Computed values

r2SCAN with HSE06 band edges gives magnesium on the yttrium site (MgY) in monoclinic Al2Y4O9 (site 4e at 0.34 0.13 0.94) (remark: further charges may be stable) a no. of unpaired e⁻ (charge +2) of 1, a no. of unpaired e⁻ (charge 0) of 1 and a no. of unpaired e⁻ (charge -1) of 0.00.
r2SCAN+rVV10 predicts that BaSe2 (I4_1/amd) has a shortest Se–Se bond length of 2.43 Å and a shortest Ba–Se distance of 3.35 Å.
HSE06 gives the GaAsO4(011) surface (C222_1) (terminated by half a plane of O, with O beneath, from the bulk band edges) an IP of 10.46 eV.
r²SCAN gives the cubic perovskite TiLaO3(210) surface (terminated by TiO (out of TiO2), with LaO beneath) a vacuum work function of 2.76 eV.
HSE06 predicts that the RbSb2(001) surface (C2/m) (Sb-terminated, with Rb beneath, from the bulk band edges) has an electron affinity (EA) of 2.70 eV.
r²SCAN gives a neutral vacant oxygen site (VO) in MoMg3O6 (R3) (site 9b at 0.05 0.67 0.28, O-rich) an E_f (unrelaxed) of 5.88 eV and a ΔM_net of 2 Bohr magnetons.
r²SCAN gives the (101) surface of HfV2Ga4 (I4/mmm) (ending in 2 Ga over V) a vacuum work function of 4.61 eV.
r²SCAN predicts that the SnNa4O4(010) surface (P-1) (O-terminated, with O and 2 Na beneath) has a perpendicular relaxation of the outermost oxygen atoms away from the slab's central plane of -0.17 Å.